Calculated properties

[r²SCAN] Cr4V5 in #139, (110) slab, d_slab = 12.3 Å: vacuum work function = 4.91 eV
[HSE] HfRh2Al5 in I4/mmm, neutral Hf-on-Al antisite (13-fold site), 40-atom cell: mean density of states in a window of roughly ±0.4 eV centred on EF = 0.311 states/eV per atom
[r²SCAN] Al5Pd in #140, neutral Al-site vacancy (10-fold site), periodic cell with 48 atoms: average displacement of first-nearest-neighbor atoms away from the defect site = -0.090 angstrom, maximum change in position of a host atom = 0.148 angstrom
[DD-r²SCANH] RhTe6Br3 in R-3c, Se substituting for Te, 4.17% Se: computed largest energy gap near the Fermi level = 1.785 eV, computed energy gap between occupied and unoccupied states = 1.785 eV
[r²SCAN] BeCdO2 in I-42d, (110) surface, 8.2 Å film: CBM depth below vacuum = 3.94 eV
[LDA] Zr6MoHfO16 in #23 (remark: doubtful: it includes the strain energy of another functional's geometry): formation enthalpy = -3.60 eV atom⁻¹
[GGA-PBEsol] ordered W0.5Mo0.5Te2, Cr replacing W in a sheet, 1-in-6 replacement: substitution energy E_sub = 0.08 eV
[GFN1-xTB (tight binding)] SnSi7 in P21/m, In substituting for Sn, 1 in 8: mean density of states in a window of roughly ±0.4 eV centred on EF = 0.183 states/eV per atom
[r²SCAN] Ni4CaSb2 in #140, (100) slab, d_slab = 7.6 Å: computed Eg = 0.00 eV
[GGA-PBEsol] Ba4RhO6 in I4/mmm, Sr substituting for Ba (6-fold site), 1 in 12: mean density of states in a window of roughly ±0.4 eV centred on EF = 0.351 states/eV per atom
[GGA-PBEsol] GdFeO3-type MnBiO3, (001) slab, d_slab = 10.8 Å: magnetic moment per atom = 0.80 μB per atom
[r²SCAN] Co2ZrP2, thin film exposing the (100) face, thickness ≈ 7 Å, indices referred to the ordered cell, Cu substituted for the outermost Co: mean density of states in a window of roughly ±0.2 eV centred on EF = 0.528 states/eV per atom
[HSE] Fe5Sb3As in #44: magnetic moment per atom = 1.50 μB per atom
[GGA-PBEsol] BZrN2Cl in #119, O replacing N, 1-in-10 replacement (remark: doubtful): net spin magnetisation per cell = 0.230 μ_B, maximum site-projected spin moment = 0.041 μ_B
[GGA-PBEsol] Cu2LiSbSe4 in #121, Sn replacing Sb, 1-in-4 replacement: computed largest energy gap near the Fermi level = 0.232 eV, computed energy gap between occupied and unoccupied states = 0.000 eV
[HSE] Al2ZnTi3 in #123, (110) slab, d_slab = 7.9 Å: mean density of states in a window of roughly ±0.2 eV centred on EF = 0.842 states/eV per atom